DFT results

Calculations on Mg on Hf's site next to interstitial H in monoclinic HfO2 [P21/c] (charge 0, spin 1/2, about C1 symmetry, nucleus: O with 2 Hf at 2.06 to 2.10 Å and 1 O at 2.34 Å, with the most spin) with PBEsol on HSE06 geometries (remark: this charge is never the stable one) yield an isotropic part of the ¹⁷O hyperfine tensor of -25.2 MHz, an anisotropic part b of the ¹⁷O hyperfine interaction (A∥ = a_iso + 2b) of -81.5 MHz, a ¹⁷O quadrupolar coupling constant CQ of -8.85 MHz and a net unpaired spin inside the atomic Voronoi polyhedron of 0.538 electrons. With r2SCAN on HSE06 geometries, we obtain for a Sc atom occupying a Si lattice site in α-quartz silica (charge 0, spin 1/2, about C1 symmetry, nucleus: O with 2 Si at 1.60 to 1.63 Å, 2.52 Å from the atom with the most spin) (remark: HSE06, which gave the structure, may spread the hole too far; in a test radical the isotropic part was over 25% off the all-electron value) an isotropic part of the ¹⁷O hyperfine tensor of -8.92 MHz and an anisotropic part b of the ¹⁷O hyperfine interaction (A∥ = a_iso + 2b) of -17.3 MHz.